Simulation summary

amorphous InGaZnO4 of low density (5.53 g/cm³), Ga atom (bonded to 4 O; 3.77 Å from the defect) at an O vacancy (charge +2; the missing O was bonded to 1 In, 1 Ga and 2 Zn; nearest metals Ga at 2.4 Å, In at 2.5 Å, Zn at 2.5 Å, Zn at 2.8 Å and Ga at 3.2 Å) / r²SCAN (remark: such values missed their lab check; a learned potential made the glass) / ⁷¹Ga quadrupole coupling constant (C_Q): 22.0 MHz / quadrupolar asymmetry parameter η_Q: 0.52